Computed values

The 72 In atoms in amorphous In2O3 (defect-free, quenched sample 5) was studied in LAK on r2SCAN geometries (remark: such values missed their lab check, which had only other elements; a learned potential made the glass), where its overall mean magnitude of the ¹¹⁵In NMR quadrupolar coupling C_Q equals 193 MHz, its average magnitude of C_Q(¹¹⁵In) for the 24 In atoms bonded to 5 O equals 202 MHz and its average magnitude of C_Q(¹¹⁵In) for the 46 In atoms bonded to 6 O equals 185 MHz.

Within LAK on r2SCAN geometries, the 24 In atoms in amorphous In-Zn oxide (In:Zn = 1:2) (defect-free, quenched sample 7) (remark: such values missed their lab check, which had only other elements; a learned potential made the glass) is found to have an overall mean magnitude of the ¹¹⁵In NMR quadrupolar coupling C_Q of 190 MHz, an average magnitude of C_Q(¹¹⁵In) for the 8 In atoms bonded to 5 O of 188 MHz and an average magnitude of C_Q(¹¹⁵In) for the 16 In atoms bonded to 6 O of 190 MHz.

Within r2SCAN with semicore states, non-crystalline In-Ga oxide of metal composition In:Ga = 3:1 (free of defects) (remark: such values missed their lab check, which had only other elements; a learned potential made the glass) is found to have an average magnitude of the ¹¹⁵In quadrupole coupling constant C_Q (mean of 8 melt-quenched structures) of 221 MHz, a ¹¹⁵In NMR quadrupolar coupling C_Q (mean absolute value, minimum over 8 melt-quench models) of 208 MHz, a largest site-averaged ¹¹⁵In C_Q magnitude among 8 quenched models of 236 MHz and a 1σ scatter of the mean quadrupole coupling constant magnitude C_Q of ¹¹⁵In over 8 quenched samples of 11 MHz.

The 24 In atoms in amorphous oxide with a metal composition of In:Ga:Zn = 2:3:1 (quenched, defect-free, sample ID 8) was studied in r2SCAN with semicore states (remark: such values missed their lab check, which had only other elements; a learned potential made the glass), where its overall mean magnitude of the ¹¹⁵In NMR quadrupolar coupling C_Q equals 221 MHz, its average magnitude of C_Q(¹¹⁵In) for the 10 In atoms bonded to 5 O equals 250 MHz and its average magnitude of C_Q(¹¹⁵In) for the 13 In atoms bonded to 6 O equals 205 MHz.

Within LAK on r2SCAN geometries, the 28 In atoms in amorphous oxide with a metal composition of In:Ga:Zn = 2:1:2 (quenched, defect-free, sample ID 7) (remark: such values missed their lab check, which had only other elements; a learned potential made the glass) is found to have an overall mean magnitude of the ¹¹⁵In NMR quadrupolar coupling C_Q of 209 MHz, an average magnitude of C_Q(¹¹⁵In) for the 3 In atoms bonded to 4 O of 240 MHz, an average magnitude of C_Q(¹¹⁵In) for the 9 In atoms bonded to 5 O of 227 MHz and an average magnitude of C_Q(¹¹⁵In) for the 16 In atoms bonded to 6 O of 192 MHz.